DFT results

[r2SCAN shifted to the HSE06 gap] Tl3Mg2PaS6 (space group C2/m): calculated energy difference ΔE (absorption onset minus band gap) = 0.79 eV, E_onset (direct absorption, α = 10/μm) = 3.23 eV, coefficient of direct absorption for 589 nm light = 0.00 per μm, maximum theoretical PV efficiency for a 0.5-micrometer-thick absorber (direct absorption only) = 4.9 %